DFT results

Compound  Symmetry  System  Method  Minimum Cl-Ta distance [Å]
Ta2C  P-3m1  point defect Cl_i, another low-lying site, Cl displaces C and occupies its site, adjacent to 6 Ta (host C off the lattice sites), 0.01 Å from the nearest ideal C site  r²SCAN  2.34